- Ba3Ge2Si2 [Immm, No. 71]: r2SCAN atomic volume 29.3 Å^3/atom